Simulation summary

Formula	Space group	Case	Method	Remark	Result
a single Co adatom on Pt(111)	-	-	RPBE	the same calculation in r2SCAN+rVV10 missed its lab check on barriers	minimum activation energy for surface diffusion by hopping 0.186 eV
gaseous SiH2ClI⁺	-	doublet, cation of: chloroiodosilane	ωB97X-D3(BJ)	-	hydrogen–silicon–iodine angle 106 deg
single Rh adatom at an A-type step on Rh(111) with 50% W in the edge row, at every other site	-	-	r²SCAN+rVV10	this method missed its lab check on metal adatoms; the slab's magnetism may be an artefact; the added element's arrangement is assumed	E_ads at the step foot (vs. free atom, negative = bound) -5.931 eV
a-SiO2 surface at a coverage of 4.1 OH/nm²	-	band of the O-H stretch of OH bonded to Si (2 modes per cell) at the reacting site before the step O-H* + SiMe3(NMe2) → O-SiMe2(NMe2)* + CH4, lateral cell size 1.5 nm²	rev-vdW-DF2	not checked against measurements; one small patch, and a learned potential made the glass	infrared intensity per cell for polarization perpendicular to the surface 60 km/mol
Ir(acac)(CO)2 adsorbed on Ir(111) precovered with 11.2 Al per nm²	-	1.61 nm² cell, acac: acetylacetonate	rev-vdW-DF2	the surface itself rearranges; a bond is so stretched that an adsorbate may be little more than its pieces; the layer rearranges into a higher form than its reference, and a lower one may exist; it may split as it lands; the search may have missed a lower arrangement of the layer	q_ads (Bader) -4.17 e; change in work function due to adsorption -0.15 eV; highest harmonic wavenumber of the adsorbate 3037 cm^-1
amorphous Ta2O5 with 4.7×10¹⁴ OH/cm²	-	reaction [C2H3O2]* + Ru(tmm)(CO)3 → [C2H3O2]Ru(tmm)(CO)2* + CO (Ru(tmm)(CO)3 = tricarbonyl(trimethylenemethane)ruthenium) at a full inhibitor layer of acetic acid (bound by AcOH + OH* → C2H3O2* + H2O; 3.9 per nm²), less one molecule per cell,, 1.27 nm² supercell, gas pressure 10 Pa	transition-state theory on r²SCAN+rVV10	not checked against measurements; from a constrained structure, not a true saddle; one patch of a glass that a learned potential made; the slab has a lower form; with estimated vibrations	log10 of the net turnover frequency in s⁻¹ at 150 °C, neglecting competing reactions -10.3; log10 of the net turnover frequency in s⁻¹ at 250 °C, neglecting competing reactions -8.5; log10 of the net turnover frequency in s⁻¹ at 350 °C, neglecting competing reactions -7.3
gaseous SiCl(SH)	-	name: chloro(sulfanyl)silicon	r²SCAN-D4//ωB97X-D3(BJ)	not checked against measurements	first vertical ionization energy 9.20 eV; adiabatic ionization potential 8.82 eV; vertical electron affinity (VEA) 0.77 eV; adiabatic electron affinity (AEA) 1.11 eV; vertical detachment energy of the anion 1.66 eV
tetragonal ZrO2 (zirconium(IV) oxide)	P42/nmc, #137	Co_{i}	r²SCAN with HSE06 band edges	a lower state may be missing; a further charge may be stable	lower end of the stable charge-state range -1 e